DFT results

At the r²SCAN level, Cd$_{5}$OS$_{4}$ in I$\bar{4}$m2 shows a G-modulus of 16 GPa and an elastic modulus of 45 GPa.
At the TASK level, ZnGe$_{2}$B$_{12}$ in Pnma shows a computed difference between the minimum direct gap and the fundamental gap with the TASK functional of 0.06 eV.